We ran r2SCAN+rVV10 on KNdSiS4 (P21) (T = 600 K) and found that its intragrain lattice thermal conductivity along a for a grain size of 100 nm is 0.61 W/mK, its b-axis lattice thermal conductivity of a single 100 nm grain is 0.65 W/mK and its lattice contribution to the thermal conductivity along c within one grain of size 100 nm is 0.39 W/mK. We ran r2SCAN+rVV10 on Zn2Sn2Sb3As (C2) (at 600 K) and found that its intragrain lattice thermal conductivity along a for a grain size of 100 nm is 2.6 W/mK, its b-axis lattice thermal conductivity of a single 100 nm grain is 2.7 W/mK and its lattice contribution to the thermal conductivity along c within one grain of size 100 nm is 2.7 W/mK. We ran DFT-r2SCAN on SrMg3(P2O7)2 (P21/c) (T = 600 K) and found that its intragrain lattice thermal conductivity along a for a grain size of 100 nm is 1.9 W/mK, its b-axis lattice thermal conductivity of a single 100 nm grain is 1.6 W/mK and its lattice contribution to the thermal conductivity along c within one grain of size 100 nm is 1.9 W/mK. When Ba3PtS2 (Immm) (T = 600 K) is calculated with r2SCAN+rVV10, the intragrain lattice thermal conductivity along a for a grain size of 100 nm is 1.2 W/mK, the b-axis lattice thermal conductivity of a single 100 nm grain is 1.5 W/mK and the lattice contribution to the thermal conductivity along c within one grain of size 100 nm is 1.1 W/mK.